orthorhombic FePbSn (Ima2), ferromagnetic (110) planes stacked antiferromagnetically / rMS-RPBEl (remark: doubtful: it includes the strain energy of another functional's geometry) / relative energy vs. the run started from ferromagnetic order: 140.0 meV per Fe atom